Simulation summary

HfB$_2$ (10-11) (P6/mmm) covered by TiN (100) (Fm-3m) by r²SCAN+rVV10 -> work per unit area to separate the interface into two free surfaces 2.03 J m⁻², shortest interatomic distance across the interface 2.35 angstrom, interfacial contact potential -1.49 eV
BiF$_3$ (010) (Pnma) covered by Hf$_2$Si (101) (I4/mcm) by r²SCAN+rVV10 (remark: this method failed a lab check: work of separation) -> work per unit area to separate the interface into two free surfaces 2.51 J m⁻²
P4/nmm Ta2Se(001) on R-3m BaNiF6(11-20) by r²SCAN+rVV10 (remark: this method failed a lab check: work of separation) -> work per unit area to separate the interface into two free surfaces 1.07 J m⁻²
MgTe$_2$ (100) (Pa-3) covered by TiSi$_2$ (010) (Cmcm) by r²SCAN+rVV10 (remark: this method failed a lab check: work of separation) -> work per unit area to separate the interface into two free surfaces 1.28 J m⁻²
Pm-3m TiIr3(100) on F-43m LiAlGe(100) by r²SCAN+rVV10 (remark: this method failed a lab check: work of separation) -> work per unit area to separate the interface into two free surfaces 3.74 J m⁻²
ZrS (001) (P4/nmm) covered by YMg (100) (Pm-3m) by r²SCAN+rVV10 -> work per unit area to separate the interface into two free surfaces 1.52 J m⁻², shortest interatomic distance across the interface 2.62 angstrom, interfacial contact potential -0.24 eV
film of Al (111) on ZnO (10−10) by r²SCAN+rVV10 (remark: this method failed its lab check) -> reversible work per unit area to separate the interface into two free surfaces 1.58 J m⁻², work of adhesion W$_{ad}$ (at most 2γ_metal) 1.58 J m⁻², wetting angle θ 58 degrees
InSe (0001) (P-6m2) covered by BaCu$_4$S$_3$ (010) (Cmcm) by r²SCAN+rVV10 -> work per unit area to separate the interface into two free surfaces 0.35 J m⁻², shortest interatomic distance across the interface 3.40 angstrom, potential step due to the interface dipole -1.31 eV
CuAl (001) (C2/m) covered by NbN (10-10) (P-6m2) by r²SCAN+rVV10 -> work per unit area to separate the interface into two free surfaces 2.79 J m⁻², shortest interatomic distance across the interface 1.91 angstrom, interfacial contact potential 1.56 eV
As$_2$Te$_3$ (001) (C2/m) covered by KDyS$_2$ (10-11) (R-3m) by r²SCAN+rVV10 -> work per unit area to separate the interface into two free surfaces 0.41 J m⁻², shortest interatomic distance across the interface 3.21 angstrom, potential step due to the interface dipole -1.08 eV
film of AgMg (110) on Ti-terminated Ti$_2$SnC (0001) by r²SCAN+rVV10 -> reversible work per unit area to separate the interface into two free surfaces 3.12 J m⁻², work of adhesion W$_{ad}$ (at most 2γ_metal) 2.18 J m⁻², wetting angle θ 0 degrees, vertical distance across the interface 2.42 angstrom
FeB (110) (Pnma) covered by CuAl (11-2) (C2/m) by r²SCAN+rVV10 -> work per unit area to separate the interface into two free surfaces 3.30 J m⁻², shortest interatomic distance across the interface 2.06 angstrom, interfacial contact potential -0.40 eV